Computed values

Q: What does r²SCAN give for Li substituting for Si in NbPdSi (Pnma) (12.5% Li)?
A: The DOS within ~0.4 eV of E_F is 0.509 states/eV per atom.

Task: estimate the r2SCAN+SOC result for Si substituting for Sn (5-fold site) in Ba2Pd4AuSn3 (P-4m2) (8.33% Si).
Answer: DOS within ~0.4 eV of E_F 0.500 states/eV per atom

Q: What does PBEsol give for CaCu3O4 (Cmmm, No. 65)?
A: The DOS within ~0.4 eV of E_F is 0.354 states/eV per atom, the electron spin polarization in an energy window around E_F is 3.14 % and the largest local spin magnetic moment μ_spin is 0.150 μ_B.

Task: estimate the PBEsol result for neutral interstitial antimony in Ba6RhSb2 (P31m, No. 157) (27-atom host supercell).
Answer: DOS within ~0.4 eV of E_F 0.713 states/eV per atom